Calculated properties

With DFT-r2SCAN, we obtain for Li2SnGeS4 in No. 8 a magnetic moment of 0.00 μB/atom. With DFT-r2SCAN, we obtain for TlSr2MnMoReO12 in No. 15 a bulk modulus of 50 GPa.